DFT results

Crystal & Symmetry & Case & Theory & Remark & S at carrier concentration 1e+18 cm⁻³ and T = 300 K [uV/K] & S at carrier concentration 1e+19 cm⁻³ and T = 300 K [uV/K] & S at carrier concentration 1e+20 cm⁻³ and T = 300 K [uV/K] & S at carrier concentration 1e+21 cm⁻³ and T = 300 K [uV/K] \\
\hline
Ag$_2$CdSnS$_4$ & Pmn2$_1$, No. 31 & valence-band holes & r²SCAN + SOC & The undoped crystal's own electrons and holes change the coefficient by 10 μV/K or more up to 10¹⁹ per cm³ at 900 K, and the second set's often at heavier doping and lower temperature too. Those values hang on the gap, and on giving electrons and holes the same relaxation time. r2SCAN usually makes a gap too narrow. HSE06 gives these bands a gap of 1.41 eV & 504 & 309 & 139 & 60 \\